DFT results

PBE0 predicts that RbKMgSnTe4 (P422) (remark: doubtful: it includes the strain energy of another functional's geometry) has an energy relative to the ordered I222 structure of 9.974 meV atom⁻¹.